Computed values

We ran r2SCAN+rVV10 on C26H32N2NiO2S4 (P-1) and found that its gap slope with pressure is -15.7 meV/GPa, its computed gap slope with log volume is 0.17 eV, its computed least direct gap slope with log volume is 0.14 eV and its hydrostatic bulk modulus is 10.6 GPa.

We ran r2SCAN+U on Rb2NaCoF6 (Immm) and found that its gap slope with pressure is -0.6 meV/GPa, its computed gap slope with log volume is 0.03 eV, its computed least direct gap slope with log volume is 0.01 eV, its log moment slope with log volume is 0.01 and its hydrostatic bulk modulus is 48.5 GPa.

We ran r2SCAN+rVV10 on C4H8ClCuOS (P2_1/c) and found that its gap slope with pressure is 18.9 meV/GPa, its computed gap slope with log volume is -0.32 eV, its computed least direct gap slope with log volume is -0.37 eV and its hydrostatic bulk modulus is 16.7 GPa.

When SbSeBr (Pnma) is calculated with r2SCAN+rVV10, the gap slope with pressure is -65.4 meV/GPa, the computed gap slope with log volume is 1.39 eV, the computed least direct gap slope with log volume is 0.06 eV and the hydrostatic bulk modulus is 21.2 GPa.